Calculated properties

| Formula | Symmetry | Method | Result |
|---|---|---|---|
| O₂ScTeTm | P2₁/m | r2SCAN meta-GGA | volume 18.2 Å³/atom |
| K₄O₈TlY₃ | R-3m | r2SCAN meta-GGA | computed band gap with spin-orbit coupling 2.16 eV |